Calculated properties

Q: What does r2SCAN ΔSCF on r2SCAN+rVV10 geometries give for a surface Zn atom (bonded to 2 F and O, and to N of the adsorbate; 0.2 Å below the adsorbate-free surface's top heavy atom) beside intact adsorbed aniline on fluorinated ZnO(10-10) (wurtzite) with F at 11.9 per nm² (θ = 0.75 nm⁻²) (remark: its lab check passed, but had no case like this; the surface is metastable, as it has a lower form; its calibration, in a metal, may not carry over; a bond of the surface opens)?
A: The Zn 2p3/2 BE (vs. E_vac of the adsorbate-free surface, one-point calibration to experiment) is 1028.64 eV.